DFT results

Calculations on gaseous MgClBr⁻ (doublet, anion of: bromochloromagnesium) with ωB97X-D3(BJ) yield a net atomic charge of magnesium in the Hirshfeld scheme of 0.01 e, a net atomic charge of chlorine in the Hirshfeld scheme of -0.50 e, a net atomic charge of bromine in the Hirshfeld scheme of -0.51 e, a Mg Hirshfeld spin population of 0.87, a Cl Hirshfeld spin population of 0.06 and a Br Hirshfeld spin population of 0.07.
Calculations on gaseous MgH(NH2) (name: amidohydridomagnesium) with ωB97X-D3(BJ) yield a net atomic charge of magnesium in the Hirshfeld scheme of 0.60 e, a Hirshfeld charge on the terminal H atom bonded to the central Mg of -0.25 e and a q_Hirshfeld(NH2 ligand) of -0.35 e.
Calculations on gaseous MgCp (name: (cyclopentadienyl)magnesium) with ωB97X-D3(BJ) yield a net atomic charge of magnesium in the Hirshfeld scheme of 0.30 e, a Hirshfeld fragment charge of Cp of -0.30 e, a Mg Hirshfeld spin population of 0.90 and a Hirshfeld spin population of the cyclopentadienyl (Cp) group of 0.09.
Calculations on gaseous Mg(allyl)⁺ (singlet, cation of: (allyl)magnesium) with ωB97X-D3(BJ) yield a net atomic charge of magnesium in the Hirshfeld scheme of 1.00 e and a net Hirshfeld charge on the allyl ligand of 0.00 e.
Calculations on gaseous MgH(NEtMe) (name: (ethylmethylamido)hydridomagnesium) with ωB97X-D3(BJ) yield a net atomic charge of magnesium in the Hirshfeld scheme of 0.55 e, a Hirshfeld charge on the terminal H atom bonded to the central Mg of -0.25 e and a net Hirshfeld charge on the ethylmethylamide ligand of -0.29 e.
With ωB97X-D3(BJ), we obtain for gaseous Mg(allyl)2 (name: bis(allyl)magnesium) a net atomic charge of magnesium in the Hirshfeld scheme of 0.50 e and a Hirshfeld charge on each allyl ligand of -0.25 e.